First-principles data

r2SCAN meta-GGA predicts that GaAlAs2 (P-4m2) with Cd on 3.12% of the Al sites (3.4×10²⁰ cm⁻³) (ordered alloy, periodic array of neutral dopants, at the undoped r2SCAN lattice, site symmetry -42m) (remark: not checked against measurements) has a mean nearest-neighbor distance of Cd of 2.580 Å, a displacement of Cd from the lattice site of 0.00 Å and a mean nearest-neighbor distance of the replaced atom in the undoped host of 2.454 Å.